crystal, space group, system, method, remark, result
HfTi2Ni3Sn3, Imm2, -, GGA-PBEsol, -, hole mass (harmonic mean over directions) 0.811 m_e
Cs2Pt3S4, Fmmm, -, GGA-PBEsol, -, hole mass (harmonic mean over directions) 1.229 m_e
W2Mo2Te3SSe4, Pm, -, r²SCAN+D3(BJ), -, hole mass (harmonic mean over directions) 1.095 m_e; energy of mixing from WMoS2Se2 and WMoTe2Se2 in the Pm structure 11.90 meV/atom
Zn8Se2TeS5, Pm, -, GGA-PBE, -, hole mass (harmonic mean over directions) 0.336 m_e; energy of mixing from Zn4SeTe3 and Zn4SeS3 in the R3m structure 21.66 meV/atom
BeZn2S3, P3m1, -, r²SCAN, -, hole mass (harmonic mean over directions) 0.463 m_e
schiavinatoite (BNbO4), -, -, GGA-PBEsol, -, hole mass (harmonic mean over directions) 1.805 m_e
Cu2ScInW4O16, C2, -, GGA-PBE, -, hole mass (harmonic mean over directions) 2.039 m_e
LiO4I, I41/a, -, r²SCAN+D4, doubtful, hole mass (harmonic mean over directions) 3.443 m_e
ScSbSe2Te, R3m, -, LDA, -, hole mass (harmonic mean over directions) 0.435 m_e; shear modulus (Hill average) 27.85 GPa; Young's modulus (Hill average) 68.94 GPa; elastic constant C11 92.75 GPa; elastic constant C12 27.42 GPa
W3MoS6Te2, Pm, -, PBE+D3(BJ), -, hole mass (harmonic mean over directions) 0.842 m_e
ScGaN2, P3m1, -, GGA-PBE, -, hole mass (harmonic mean over directions) 2.637 m_e; shear modulus (Hill average) 58.90 GPa; Young's modulus (Hill average) 155.8 GPa; elastic constant C11 244.9 GPa; elastic constant C12 107.8 GPa; elastic constant C13 106.0 GPa
cadmium tin phosphide chalcopyrite, -, -, GGA-PBE, doubtful: the gap is so narrow that the bands may be inverted, hole mass (harmonic mean over directions) 0.067 m_e
SnGe2SeTe2, P3m1, -, GGA-PBE, doubtful, hole mass (harmonic mean over directions) 0.196 m_e
FeOCl-type zirconium nitride bromide, -, "isolated sheet, 2 ML", PBE+D3(BJ), -, hole mass (harmonic mean over directions) 0.498 m_e
BiSbBr6, C2, -, GGA-PBE, -, hole mass (harmonic mean over directions) 2.067 m_e
BiSb5Se2Te7, Cm, "isolated sheet, thickness 1 layer", rev-vdW-DF2, -, hole mass (harmonic mean over directions) 0.353 m_e
Ti2CO6, C222, -, r²SCAN, doubtful, hole mass (harmonic mean over directions) 1.937 m_e
LiSbO2, P4mm, -, rVV10, -, hole mass (harmonic mean over directions) 0.971 m_e
β-zirconium nitride chloride, -, "isolated sheet, thickness 1 layer", rev-vdW-DF2, -, hole mass (harmonic mean over directions) 2.992 m_e
MgCdZn2S4, P3m1, -, GGA-PBE, -, hole mass (harmonic mean over directions) 0.533 m_e; shear modulus (Hill average) 23.58 GPa; Young's modulus (Hill average) 62.64 GPa; elastic constant C11 92.53 GPa; elastic constant C12 46.55 GPa
Li4Ag4SO3, Imm2, -, GGA-PBE, -, hole mass (harmonic mean over directions) 1.578 m_e; shear modulus (Hill average) 11.12 GPa; Young's modulus (Hill average) 31.19 GPa; highest zone-centre vibration of the computed cell 616.1 cm⁻¹; energy of mixing from LiAgO and LiAgS in the I4/mmm structure 45.96 meV/atom; Poisson's ratio (Hill average) 0.402
Li2GaAlO4, C2/m, -, GGA-PBE, doubtful, hole mass (harmonic mean over directions) 1.181 m_e
ordered WSe1.5S0.5, Cm, -, r²SCAN, -, hole mass (harmonic mean over directions) 0.799 m_e
Si3H, P-3m1, -, LDA, -, hole mass (harmonic mean over directions) 0.302 m_e